When Li2HgAl (P4/mmm) is calculated with DFT-r2SCAN, the solar absorptance α$_{s}$ (flat surface) is 19 %, the plasmonic FOM (−Re ε/Im ε) at 350 nm is 2.94, the R at 350 nm is 82 %, the visible light transmittance of a film 10 nm thick is 16 %, the polarization contrast in reflectance at 350 nm is 1 points and the ratio of the second-largest to the largest principal plasma energy is 1.

When Ag$_{3}$PSe$_{4}$ (Pmn2$_{1}$, No. 31) is calculated with DFT-r2SCAN, the mean atomic volume is 24.4 Å³/atom.

When RaAu (Pm-3m, No. 221) is calculated with DFT-r2SCAN, the mass density is 10.18 g/cm3, the E$_{coh}$ is 3.10 eV atom⁻¹ and the DOS(E$_{F}$) is 0.884 per eV per atom.

When Th2(CN2)N2 (Cmce) is calculated with DFT-r2SCAN, the mass density is 8.61 g/cm3, the energy relative to competing phases is -230 meV atom⁻¹ and the E$_{coh}$ is 6.98 eV atom⁻¹.